Calculated properties

r2SCAN+rVV10 run on polar orthorhombic (Pca21) Hf0.5Zr0.5O2 with Mg on 9.38% of the cation sites and compensating vacancies on 4.69% of the O sites, stress-free, one quasi-random Zr15Hf14Mg3O61 cell, single domain, axis 1 the long one and 3 along the polarization as counted from fluorite (remark: not checked against measurements) finished: elastic tensor component C11 = 324 GPa, elastic tensor component C22 = 374 GPa, elastic tensor component C33 = 370 GPa, elastic tensor component C23 = 123 GPa, elastic tensor component C13 = 102 GPa, elastic tensor component C12 = 132 GPa
LAK on r2SCAN geometries run on amorphous 1:2:1 indium-gallium-zinc oxide, O atom (bonded to 1 Ga and 3 Zn at 1.86 to 2.17 Å), defect-free quenched configuration #3 (remark: such values missed their lab check; a learned potential made the glass) finished: ¹⁷O C_Q = 1.69 MHz
harmonic transition-state theory on optB88-vdW//rev-vdW-DF2 run on step in which adsorbed CH3OH and adsorbed O react to give adsorbed CH3O and adsorbed OH on Mo(321) (remark: the same calculation in rev-vdW-DF2 missed its lab check on barriers; a lower minimum lies just before the saddle; no saddle was found on the path) finished: common logarithm of the rate constant of the forward reaction in s⁻¹ per site, at 200 °C and unit coverages = 13.0, common logarithm of the rate constant of the forward reaction in s⁻¹ per site, at 300 °C and unit coverages = 13.1, common logarithm of the rate constant of the forward reaction in s⁻¹ per site, at 400 °C and unit coverages = 13.1
ωB97M-V//ωB97X-D3(BJ) run on the gas-phase dissociation YCl2(NCO)⁻ → YCl(NCO)⁻ + Cl (remark: not checked against measurements) finished: D(0 K) = 5.24 eV
CCSD(T)//PBE0-D3(BJ) run on gas-phase reaction S(NEt2)2 → S(NHEt)(NEt2) + C2H4 (remark: not checked against measurements) finished: molar enthalpy of reaction, Δ_rH_m, at 298 K = 76.0 kJ/mol
r2SCAN+rVV10 run on amorphous-phase La2O3, reaction La-O + HF → La-F + H-O of one molecule with one La-O bond, single representative site, r(La–O) = 2.39 Å, 6 O on the attacked La, 4 La on the leaving O, angles to the bond 91°/99°/159° (remark: this method missed its lab check on reaction energies; a learned potential made the glass; other bonds change too; the search is unsure in glasses with a metal; the molecule falls apart with no barrier; the attacked bond doesn't fully break) finished: ΔE_rxn (vs. free molecule + empty glass, negative = favourable) = -1.55 eV
PBEsol (partly with r2SCAN force constants) + T-matrix and Boltzmann transport run on 4H-SiC [P63mc], Mg on C's site, 4H polytype, quasi-cubic (k) C site, neutral, Mg relaxed off the site, like an interstitial beside a vacancy, averaged over directions (remark: the same calculation in r2SCAN missed its lab check; from a small supercell, whose images affect the defect strongly) finished: threshold defect concentration (10% decrease in lattice thermal conductivity κ_lat, 300 K) = 2e+18 cm⁻³, threshold defect concentration (50% decrease in lattice thermal conductivity κ_lat, 300 K) = 3.4e+19 cm⁻³
r2SCAN+rVV10 run on amorphous HfO2 with 6.7 OH per nm², HfCl4 adsorbed, 1.19 nm² cell (remark: one patch of a glass that a learned potential made) finished: nearest-neighbour distance from the molecule's Hf to surface O = 2.13 Å, nearest-neighbour distance from the molecule's Cl to surface Hf = 2.75 Å, nearest-neighbour distance from the molecule's Cl to surface H = 2.24 Å, relative lengthening of the molecule's most elongated Hf-Cl bond upon adsorption = 9 %, net molecular charge in the adsorbed state (Bader partitioning) = -0.12 e
r²SCAN run on cubic CoSi2 [Fm-3m, no. 225], CaF2-type, [110] compression, all other stresses relaxed to zero (remark: not checked against measurements; in r2SCAN an instability sets in before the peak) finished: compressive σ_ideal (Cauchy stress, first peak) = 24.2 GPa, engineering compression strain ε_peak corresponding to the peak stress = 20 %, ideal strength normalized by Young's modulus = 0.111
r2SCAN + transition-state theory run on V_O defect in amorphous In-Ga-Zn oxide, In/Ga/Zn = 2/1/1, 171-atom supercell, sample 8 (remark: a learned potential made the glass; not checked against measurements) finished: log D (base 10, D in cm²/s) for the +2 charge state at 100 °C = -23.5, log D (base 10, D in cm²/s) for the +2 charge state at 200 °C = -19.0, log D (base 10, D in cm²/s) for the +2 charge state at 300 °C = -16.1, log D (base 10, D in cm²/s) for the +2 charge state at 400 °C = -14.0
r²SCAN run on amorphous Ga-Zn-O with Ga:Zn = 1:2, Zn atom (bonded to 4 O; 3.48 Å from the defect) at an O vacancy (charge +2; the missing O was bonded to 2 Ga and 2 Zn; nearest metals Zn at 1.6 Å, Zn at 2.1 Å, Ga at 2.4 Å, Ga at 2.9 Å and Zn at 3.1 Å) (remark: not checked against measurements; a learned potential made the glass; includes a lasting rearrangement of the glass; without the cell's charged background, about 0.2 eV higher per unit of positive charge; with the core hole its sign may differ) finished: initial-state chemical shift of the Zn 1s binding energy from its mean in the defect-free film = 0.34 eV, Zn 1s binding energy shift without final-state effects, relative to the same atom in the absence of the defect = 0.20 eV
ωB97M-V without VV10//ωB97X-D3(BJ) run on gaseous CF2Cl, name: chlorodifluoromethyl radical finished: permanent dipole moment (PDM) = 0.46 D
HSE06 on r2SCAN geometries run on Ga2O3 with an amorphous structure, Ga atom (bonded to 5 O; 3.95 Å from the defect) at interstitial H (charge -1; as a hydroxyl; nearest metals Ga at 2.4 Å, Ga at 2.7 Å, Ga at 2.8 Å, Ga at 2.9 Å and Ga at 3.1 Å) (remark: such values missed their lab check; a learned potential made the glass; metals trap two of the electrons, and in HSE06 such forms are almost never as stable as charge +1) finished: C_Q (e²qQ/h) of ⁷¹Ga = -17.4 MHz
ωB97M-V/C-PCM//B3LYP-D4 run on wet-etch step in which aqueous Cl⁻ breaks the Ga-O bond of the Ga2O3 cluster model Ga(OH)2(H2O)-OGa(OH)2(H2O), 1 M etchant, 3 more waters treated explicitly, bond from the metal to the incoming group forms first (remark: this method missed its lab check; the change with temperature is unreliable; the metal has fewer neighbors than in many solids, so may react far more easily than its film; the metal may hold too few waters; ωB97M-V's barriers on metals are below measured ones; forms with a further bridge, which can be much lower, were left out) finished: base-10 logarithm of the per-bond Eyring rate in s⁻¹ at 80 °C and an etchant concentration of 1 mol L⁻¹ = 9.9
HSE06 on r2SCAN geometries run on amorphous 2:1:3 indium-gallium-zinc oxide, metal with a share of the trapped electrons at interstitial H (charge -1; with two electrons trapped on metals) (remark: such values missed their lab check, which had only other elements; a learned potential made the glass; some sites may ionize in a larger cell; most sites include a lasting rearrangement of the glass; most sites are probably less stable than at charge +1) finished: 6-site mean of the magnitude of C_Q = eQV_zz/h for In-115 where the atom in question is In = 297 MHz, min abs(C_Q) for ¹¹⁵In over 6 sites where that atom is In = 172 MHz, maximum magnitude of the ¹¹⁵In quadrupolar coupling constant C_Q over 6 In sites = 401 MHz, variability (1 SD) in the magnitude of the ¹¹⁵In QCC (C_Q) across 6 In-occupied sites = 84 MHz
LAK on r2SCAN geometries run on low-density a-InGaZnO4 model with ρ = 5.53 g·cm⁻³, Zn atom (bonded to 6 O; to 4 O without the defect; 3.44 Å from the defect) at an O vacancy (charge +2; the missing O was bonded to 1 In and 3 Zn; nearest metals Zn at 2.1 Å, In at 2.2 Å, Zn at 2.7 Å, Zn at 2.8 Å and Ga at 3.3 Å) (remark: such values missed their lab check; a learned potential made the glass) finished: C_Q(⁶⁷Zn) = 20.3 MHz